Crystal & Symmetry & Case & Functional & Mean outward NN displacement Δr around the defect [Å] & Largest atomic shift in the host crystal [Å] \\
\hline
AlIn$_{3}$Sc$_{2}$N$_{6}$ & Pmm2 & neutral vacancy on the Sc sublattice (site 2 of 2), periodic cell with 48 atoms & r2SCAN & 0.112 & 0.161 \\